DFT results

PBE+SOC predicts that a free-standing 2D crystal of TiSSe (constrained to the SnSSe lattice) (remark: doubtful) has a valence band maximum below the vacuum level of 5.6 eV.
PBE predicts that a free-standing 2D crystal of BiSbI₆ has a valence band maximum below the vacuum level of 6.3 eV.
LDA gives a free-standing 2D crystal of Cu₂MnBr₆ (biaxially strained in plane by +3%) a valence band maximum below the vacuum level of 6.1 eV.
HSE06 predicts that a sheet of BAs has a valence band maximum below the vacuum level of 5.2 eV.
MS2 predicts that a free-standing 2D crystal of GeBiSbTe₄ has a valence band maximum below the vacuum level of 5.2 eV.
PW91 predicts that a free-standing 2D crystal of GaTe (in-plane uniaxial ε = +6%, ⊥ shortest lattice translation) has a valence band maximum below the vacuum level of 5.3 eV.
PBEsol gives a free-standing 2D crystal of Ga₂SeS (remark: doubtful) a valence band maximum below the vacuum level of 6.1 eV.
r²SCAN+D3(BJ) gives a free-standing 2D crystal of CaZnCl₄ a valence band maximum below the vacuum level of 8.3 eV.
HSE06 gives a free-standing 2D crystal of CoCl₂ (biaxially strained in plane by +1.2%) a valence band maximum below the vacuum level of 8.2 eV.
HSE06 gives a sheet of ScGeBiS4 (remark: doubtful) a valence band maximum below the vacuum level of 7.0 eV.
r²SCAN+D3(BJ) predicts that a free-standing 2D crystal of GaS (constrained to the GaSe lattice) has a valence band maximum below the vacuum level of 6.3 eV.
PBE predicts that a free-standing 2D crystal of SnZnS₂ (remark: doubtful) has a valence band maximum below the vacuum level of 6.0 eV.